Computed values

compound & symmetry & theory & remark & highest Γ-point phonon frequency [1/cm] \\
\hline
AsHgInSe & R3m & DFT (r2SCAN) & without LO-TO splitting & 216 \\
Pb$_7$S$_8$Sn & Fm$\bar{3}$m & DFT (PBEsol) & without LO-TO splitting & 236 \\